β-Si3N4(10-10) with 4.5 NH2 and 4.5 NH per nm², etch step (*N)3Si(OH) + H2O(g) + H2O(g) → (*N)2Si(OH)2 + *NH + H2O(g) (H2O breaking the Si-N back bond, with a second H2O as the proton's relay), 1.32 nm² cell by HSE06-D3(BJ)//r2SCAN+rVV10 with a ωB97M-V cluster correction (remark: not checked against measurements) -> coadsorption energy E_coads of both reactant molecules (negative = bound) -1.23 eV, overall reaction energy (isolated reactants to isolated products) 0.31 eV, E(adsorbed products) − E(separated reactants) 0.00 eV